Computed values

* a-SiO₂ with 4.1 surface OH sites per nm², band of the symmetric C-H stretch of CH3 bonded to N (2 modes per cell) at the reacting site before the step O-H* + (O)2Hf(NEtMe)2* → (O)3Hf(NEtMe)* + HNEtMe (earlier: Hf(NEtMe)4 binds at O-H and loses NEtMe as HNEtMe, then the grafted group loses NEtMe as HNEtMe to another O-H), 1.5 nm² supercell: r²SCAN+rVV10 (remark: not checked against measurements; one small patch, and a learned potential made the glass) surface-normal component of the infrared intensity per cell 100 km/mol